First-principles data

Within rev-vdW-DF2, the band of the Si-O stretch of OH bonded to Hf and Si (mixed with the bend of OH bonded to Si; motion of the slab's own bonds; one mode per cell) at the reacting site after the step O-HfCl3* + Me2NNH2 → O-HfCl2(NHNMe2)* + HCl (earlier: HfCl4 binds at O-H and loses Cl as HCl) on hydroxylated (101) face of α-cristobalite SiO2 with 4.9 OH nm⁻² present as single silanols (cell area 1.6 nm²) (remark: not checked against measurements; the product may have lower forms) is found to have an integrated IR absorption intensity per cell, polarised along the surface normal of 31 km/mol.

Within HSE06 (partly with r2SCAN force constants) + T-matrix and Boltzmann transport, substitutional zirconium on the aluminum site in alpha-aluminum(III) oxide [#167] (neutral charge state, 1 unpaired electron, defect concentration 1 × 10²⁰ cm⁻³, T = 300 K, RTA) (remark: the same calculation in r2SCAN missed its lab check; leaves out scattering by the defect's spin or reorientation) is found to have a phonon frequency f_50 at 50% of the accumulated κph of 4.2 THz and a phonon mean free path at 50% cumulative thermal conductivity of 38 nm.

An N atom (in C8H25N4Ti; bonded to H, 2 C and Ti; donating an H bond to O) of reacted Ti(NMe2)4 (turned into C8H25N4Ti (with H from the slab, on O)) on hydroxylated (001) surface of anatase TiO2 with 4.7 terminal OH groups per nm² (surface concentration Γ = 0.78 nm⁻²) was studied in HSE06 ΔSCF on r2SCAN+rVV10 geometries (remark: its lab check passed, but had no case like this; the real surface's full reconstruction is left out; other products may be lower), where its binding energy Eb of the nitrogen 1s level with respect to the vacuum level of the surface without adsorbates (calibrated to one measured line) equals 405.70 eV.

TaBr4Cl + HCl → TaBr3Cl2 + HBr (gas-phase protonolysis) was studied in PBE0-D3(BJ)//ωB97X-D3(BJ) (remark: the same calculation in ωB97M-V missed its lab check on activation energies), where its enthalpy of the singlet transition state relative to the separated reactants at 298 K equals 5.0 kJ/mol.

An In atom (neighbours O at 2.06, 2.18 and 2.18 Å; nearest metal Ga at 2.97 Å; 3.76 Å from the defect) with the most spin in its sphere at an O vacancy holding one H (charge 0; as H on metal; the missing O was bonded to 1 In, 1 Ga and 1 Zn; nearest metals In at 2.1 Å, Zn at 2.1 Å, Ga at 3.0 Å, Ga at 3.5 Å and Zn at 3.7 Å) in low-density non-crystalline InGaZnO4 (mass density 4.75 g/cm³) was studied in HSE06 on r2SCAN geometries (remark: a learned potential made the glass; this form is never the stable one in HSE06), where its integrated s spin density within the atom's PAW sphere equals 0.256 electrons, its p-orbital spin population in the atom's PAW sphere equals 0.101 electrons and its d-orbital spin population in the atom's PAW sphere equals 0.003 electrons.

Within ωB97M-V/SMD//B3LYP-D4, the second transition state in the aqueous cleavage of the Ge-O bond of Ge(OGeH3)(OH)2-OGeH3 (a cluster model of GeO2) by HF2⁻ (3 further explicit waters, etchant at 1 mol/L, associative path; at this point: H transfer) is found to have a Wiberg bond index of the Ge–O bond to the leaving group of 0.52, a q_IAO(central Ge) of 1.74 e and an IAO charge q(O) of the leaving atom of -0.87 e.

Within r²SCAN, an O atom (bonded to 2 Ga and 1 Zn; 3.11 Å from the defect) at interstitial H (charge +1; as a hydroxyl; nearest metals Ga at 2.3 Å, Zn at 2.5 Å, In at 2.6 Å, Ga at 3.0 Å and In at 3.2 Å) in amorphous indium gallium zinc oxide with an atomic ratio of In:Ga:Zn = 2:3:1 (remark: such values missed their lab check; a learned potential made the glass) is found to have a ¹⁷O quadrupole coupling C_Q (eQV_zz/h) of 4.67 MHz and a quadrupolar asymmetry parameter ηQ of 0.42.

tetragonal (P42/nmc) HfO2 with Y on 3.12% of the cation sites and H on 1.56% of the anion sites (stress-free, one quasi-random Hf31YO63H cell) was studied in HSE06 on r2SCAN+rVV10 geometries (remark: not checked against measurements), where its calculated bandgap energy (counting any defect levels) equals 6.14 eV.

Within LC-ωPBE-D3(BJ)/SMD//B3LYP-D4 with no outer waters, the aqueous conversion of [Au(C2H6NO)(H2O)2]²⁺ (square planar, singlet, ligand bound by 1 alcohol O and 1 amine N) to [Au(C2H7NO)(OH)(H2O)]²⁺ (square planar, singlet, ligand bound by 1 alcohol OH and 1 amine N, protonated at coordinated alcohol O) (balanced by liquid water; ligand, in any protonation state: ethanolamine) (remark: not checked against measurements) is found to have a standard free energy change ΔG° at 25 °C of 4.3 kJ/mol.

Within optB88-vdW//rev-vdW-DF2, CH2C(O)O adsorbed on Ir(100) (remark: the same calculation in rev-vdW-DF2 missed its lab check) is found to have a formation energy relative to CH4(g), H2O(g) and H2(g) of 1.70 eV.

the cleavage of the Si–O bond in the cluster model Si(NH2)3–OSiH3 of silicon oxynitride by two HF in water (microsolvated by 3 additional H2O, c(preassociated etchant) = 1 mol/L, associative path) was studied in LC-ωPBE-D3(BJ)/SMD//B3LYP-D4 (remark: this method missed its lab check), where its free energy of adduct intermediate IM3 with respect to the isolated reactants at 25 °C equals -111.3 kJ/mol, its Gibbs free energy change at 25 °C on going from the separated reactants to transition state 4 (breaking of the Si-O bond) equals -32.4 kJ/mol and its relative Gibbs energy of the post-reaction complex (25 °C, separated reactants as zero) equals -88.6 kJ/mol.

Within r²SCAN, an O atom (bonded to 3 In and 1 Ga; 2.96 Å from the defect) at an O vacancy (charge 0; the missing O was bonded to 1 In, 2 Ga and 1 Zn; nearest metals Ga at 1.6 Å, Ga at 1.6 Å, In at 2.2 Å, Zn at 2.4 Å and In at 3.7 Å) in amorphous In-Ga-Zn oxide (In:Ga:Zn = 2:1:1) (remark: not checked against measurements; a learned potential made the glass; with the core hole its sign may differ) is found to have a ΔEB(O 1s, initial state) with respect to the pristine-film O average of 0.17 eV and a change in the atom's initial-state O 1s binding energy on introducing the defect of 0.04 eV.

Within HSE06, Ge on Hf's site in HfSiO4 [I41/amd] (net spin 1 μB at charge +1 and 0 μB at charge 0) is found to have a donor level (+/0) above Ev of 0.52 eV and a donor level (+/0) below Ec of 6.73 eV.

Within harmonic transition-state theory on r2SCAN+rVV10//rev-vdW-DF2, the reaction Rh(CH2CHCH2)3* → Rh(CH2CHCH2)2(CH2CHCH)* + H* on Rh(211) precovered with 11.2 H per nm² (1.78 nm² cell) (remark: the same calculation in rev-vdW-DF2 missed its lab check on clean surfaces' barriers; only an estimate, as no saddle converged; the slab's lower magnetic state isn't used; may be too fast, as any rise to the separated fragments isn't counted) is found to have a log10 kf(200 °C) in s⁻¹ of 12.1, a log10 kf(300 °C) in s⁻¹ of 12.4 and a log10 kf(400 °C) in s⁻¹ of 12.6.

Within r2SCAN molecular dynamics, the recoil ejection of SiBr from the surface of Br-modified Si(100) (3.4 Br atoms/nm² added to the clean p(2×2) buckled-dimer surface) (17.28 eV of recoil energy imparted along the outward normal to the entire SiBr moiety, attached via 3 Si–Si bonds with its Si lying 2.08 Å beneath the topmost atom, 1.18 nm² simulation cell, 0 K, single run) is found to have an atomic-sphere magnetic moment of the SiBr group at t = 9.41 fs of 0.00 Bohr magnetons, an atomic-sphere magnetic moment of the SiBr group at t = 19.28 fs of 0.00 Bohr magnetons, an atomic-sphere magnetic moment of the SiBr group at t = 29.45 fs of 0.00 Bohr magnetons, an atomic-sphere magnetic moment of the SiBr group at t = 40.01 fs of 0.27 Bohr magnetons, an atomic-sphere magnetic moment of the SiBr group at t = 52.92 fs of 0.17 Bohr magnetons and an atomic-sphere magnetic moment of the SiBr group at t = 64.63 fs of 0.20 Bohr magnetons.

Within PBEsol ΔSCF on HSE06 geometries, an O atom (bonded to 2 Si at 1.62 to 1.63 Å with an angle of 168°; 2.2 Å from the defect's centre; 3.1 Å into the amorphous SiO2 from the interface) at an O vacancy (charge 0; 1.0 Å into the amorphous SiO2 from the interface) in a stack of SiO2/Si(111) (remark: atoms' shifts narrowly missed their lab check; one small model of the interface) is found to have a ΔEB(O 1s) relative to the same atom in the defect-free system of -0.24 eV, an initial-state contribution to the O 1s core-level shift relative to the same atom without the defect of 0.13 eV and an O 1s chemical shift due to final-state effects, relative to the same atom in the defect-free system of -0.37 eV.

an O vacancy near the SiO2 interface on the polar faces of 4H-SiC (model 3) (0.8 Å into a-SiO2 from interface 1, SiO2/4H-SiC(0001) (Si face), 2 Si neighbors) was studied in HISS (remark: one site in one model; one charge is only metastable; the same calculation in HSE06 missed its lab check), where its trap energy ET − EV for the +1/0 transition, with EV of 4H-SiC equals -0.85 eV.

An O atom (bonded to 1 In and 2 Ga at 1.91 to 2.11 Å) in In-Ga-O in the amorphous phase (In:Ga at. ratio 1:2) (defect-free quenched configuration #7) was studied in r²SCAN (remark: such values missed their lab check; a learned potential made the glass), where its ¹⁷O quadrupole coupling C_Q (eQV_zz/h) equals 4.44 MHz and its quadrupolar asymmetry parameter ηQ equals 0.72.

An O atom (bonded to 1 In and 3 Zn at 1.97 to 2.11 Å) in In-Zn-O in the amorphous phase (In:Zn at. ratio 1:5) (defect-free quenched configuration #4) was studied in r²SCAN (remark: such values missed their lab check; a learned potential made the glass), where its ¹⁷O quadrupole coupling C_Q (eQV_zz/h) equals 3.21 MHz and its quadrupolar asymmetry parameter ηQ equals 0.56.

Within rev-vdW-DF2, the reaction Ni(dmap)2* → Ni(dmap)* + dmap* on Ni/Si-terminated NiSi(111) precovered with 7.8 Ni per nm² (1.54 nm² cell, dmap: 1-dimethylamino-2-propoxide) (remark: this method missed its lab check on clean surfaces' barriers; the barrier may be too high, as the path starts above the reactants' lowest state; DFT didn't follow the whole path) is found to have an activation barrier relative to the adsorbed reactant of 0.38 eV and an apparent activation barrier, referenced to the gas-phase reactant of -2.88 eV.

Within r²SCAN, substitutional zirconium on the yttrium site neighboring substitutional aluminum on the yttrium site in cubic yttrium sesquioxide [#206] (ground-state configuration in each charge state) (remark: not checked against measurements) is found to have a V_rel (q = 0) of -13.8 Å^3.

Within r2SCAN on HSE06 geometries, an oxygen vacancy neighboring substitutional germanium on the zirconium site in m-zirconium(IV) oxide (charge +1, spin 1/2, on the O site with 3 Zr at a mean 2.09 Å, about C1 symmetry, nucleus: O with 3 Zr at 2.04 to 2.21 Å, 2.81 Å from the atom with the most spin) (remark: this charge is never the stable one; in a test radical the isotropic part was over 25% off the all-electron value) is found to have an isotropic ¹⁷O hyperfine constant A_iso of -35.5 MHz and an electron–nuclear dipolar coupling constant T for ¹⁷O (A∥ = A_iso + 2T) of -8.49 MHz.

Within r²SCAN, an interstitial hydrogen atom neighboring an interstitial hydrogen atom in alpha-tin(II) oxide (charge +2, C1 symmetry, local vibrational mode: the 5th highest of 6, a bend or wag of H across its bond to O) (remark: the structure may be metastable in r2SCAN) is found to have a mode frequency (harmonic) of 834 1/cm, a wavenumber ν̃ in the harmonic approximation for ²H on both H sites of the defect of 616 1/cm and a harmonic wavenumber after ¹⁶O → ¹⁸O isotopic substitution of one oxygen atom 0.99 Å from the defect's hydrogen of 831 1/cm.

Within r2SCAN molecular dynamics, a recoil event initiated on the silicon sublattice of Si3N4 (trisilicon tetranitride) (β-Si3N4 structure, PKA coordinated by 4 N, 182-atom supercell, 0 K, recoil direction ~3° from [0001] and 31° from the direction to a bonded neighbor, impact parameter 0.1 Å with the Si atom 2.9 Å ahead) (remark: not checked against measurements; from the kinematics of one head-on collision with a free atom) is found to have a minimum incident H ion energy to transfer the threshold displacement energy (any surviving defect) of 762 eV, a minimum incident He ion energy to transfer the threshold displacement energy (any surviving defect) of 234 eV, a minimum incident B ion energy to transfer the threshold displacement energy (any surviving defect) of 127 eV, a minimum incident F ion energy to transfer the threshold displacement energy (any surviving defect) of 106 eV, a minimum incident Ar ion energy to transfer the threshold displacement energy (any surviving defect) of 105 eV and a minimum incident As ion energy to transfer the threshold displacement energy (any surviving defect) of 129 eV.